An O atom (bonded to 4 In; 2.96 Å from the defect) at interstitial H (charge -1; as H on metal; nearest metals In at 1.8 Å, In at 2.1 Å, In at 2.8 Å, In at 2.8 Å and In at 2.8 Å) in amorphous In-Ga-Zn oxide (In:Ga:Zn = 10:1:1) was studied in HSE06 on r2SCAN geometries (remark: such values missed their lab check; a learned potential made the glass; usually not the lowest form at this charge; the sign means little, as η is near 1), where its ¹⁷O NMR quadrupolar coupling parameter C_Q equals -1.86 MHz.
An H atom (neighbours In at 2.02 Å (which has 5 O), In at 2.14 Å (5 O), In at 2.30 Å (5 O); nearest O at 2.47 and 2.59 Å) at an O vacancy holding one H (charge +1; as H on metal; the missing O was bonded to 3 In and 1 Ga; nearest metals In at 2.2 Å, In at 2.2 Å, In at 2.3 Å, Ga at 2.4 Å and In at 3.1 Å) in a-InGaZnO (In:Ga:Zn = 4:1:1) was studied in r2SCAN meta-GGA (remark: such values missed their lab check, which had only other elements; a learned potential made the glass), where its quadrupolar coupling C_Q(²H) equals 0.024 MHz and its EFG asymmetry parameter η equals 0.52.
Within HSE06 hybrid DFT, V_O in a-InGaZnO4 (cooling rate 3 K/ps) (mean over 4 sites with 1 In + 1 Ga + 1 Zn around the O site) (remark: a learned potential made the glass; probably too shallow; leaves out levels buried in the valence band; some of its traps are shallow in r2SCAN, and may ionise in a larger cell) is found to have an occupied defect Kohn–Sham eigenvalue relative to the CBM, charge 0 of -1.44 eV.
Within PBE0-D3(BJ)/SMD//B3LYP-D4 with no outer waters, the aqueous conversion of [Ag(C3H2O4)(H2O)2]⁻ (roughly seesaw, singlet, ligand bound by 2 carboxyl O) to [Ag(C3H2O4)(H2O)2]⁻ (T-shaped, singlet, ligand bound by 1 carboxyl O) (ligand, in any protonation state: malonate) (remark: not checked against measurements) is found to have a standard Gibbs energy change (ΔG°, 25 °C) of 0.0 kJ/mol.
an isolated system of one neutral niobium atom and one neutral lanthanum atom (lowest electronic state found, relative to the separate atoms) was studied in scalar-relativistic r2SCAN (remark: not checked against measurements), where its E_int at R = 0.8 Å equals 632.0 eV, its E_int at R = 0.9 Å equals 400.1 eV and its E_int at R = 1 Å equals 259.6 eV.
Within r2SCAN-D4//ωB97X-D3(BJ), the gas-phase dissociative ionization e⁻ + GaMe(hfac) → GaMe + hfac⁺ (rearranged) + 2 e⁻ (hfac: hexafluoroacetylacetonato) (remark: not checked against measurements) is found to have a thermochemical threshold at 0 K of 13.58 eV.
the reaction CH2FCH2(g) + e⁻ → CH2F⁺(g) + CH2⁻(g) + e⁻ (parent molecule: 2-fluoroethyl radical) was studied in CCSD(T)//ωB97X-D3(BJ) (remark: not checked against measurements), where its thermochemical threshold at 0 K equals 12.61 eV.
gaseous SiMe2(OEt) (name: ethoxodimethylsilicon) was studied in ωB97M-V//ωB97X-D3(BJ), where its rms radius of the hole orbital for vertical ionization equals 1.7 Å.
Within PBE0-D3(BJ)//ωB97X-D3(BJ), the loss of Cl⁻ from YHCl2 on gas-phase electron attachment to leave neutral YHCl (remark: not checked against measurements) is found to have a thermochemical threshold at 0 K of 1.77 eV.
an extra Mo atom in amorphous In2O3 (charge +6, mean over cells' lowest sites) was studied in r2SCAN meta-GGA (remark: this method missed its lab check; a learned potential made the glass), where its d_NN of Mo equals 1.77 Å.
Within RPBE, an O vacancy near the interface of amorphous Al2O3 on amorphous In3GaZn2O8 (2.6 Å into the amorphous In3GaZn2O8 from interface 1, total charge 0, reaction: the O vacancy + H2 → 2 H on its cations) (remark: one path at one site in one model; the reactants have a lower arrangement; not checked against measurements) is found to have a ΔE‡ (forward) of 0.22 eV and an energy of reaction (final minus initial state) of -0.48 eV.
Within LAK + Landauer transport, the bcc Mo(110)/fcc Ir(111) interface (listed from the bottom up, matched at 11:12 surface cells, strained by up to 1.8%, each crystal's close-packed rows turned from the last one's by 13°) (remark: the same calculation in r2SCAN missed its lab check; an idealized interface) is found to have an area-specific resistance of 1.07 fΩ m², a mean electron reflectivity seen from the lower Mo of 50.1 %, a mean probability of electron backscattering into the upper Ir for incidence from that side of 69.9 % and an area-normalized Landauer conductance of 0.5594 ×10¹⁵ S/m².